Calculated properties

cubic C(111) surface (Fd3̄m, cubic), d_slab = 4.1 Å, hydrogen termination / PET-OMat-S (machine-learned potential) / surface formation energy with respect to the bulk and H₂ molecules: -1.005 J m⁻²
rhombohedral SiGe(0001) surface (R3̄m, rhombohedral), d_slab = 19.4 Å, hydrogen termination / PBE / surface formation energy with respect to the bulk and H₂ molecules: 0.282 J m⁻²